According to r2SCAN meta-GGA, Hf2Os6B in Fm-3m has a crystal density of 19.15 g/cc, an energy relative to competing phases of 155 meV per atom, a cohesive energy of 7.80 eV/atom and a total density of states (TDOS) at EF of 1.25 per eV per atom.
According to r2SCAN+rVV10, Sc(H2PO4)3 in R3c has a G-modulus of 18 GPa and an E-modulus of 43 GPa.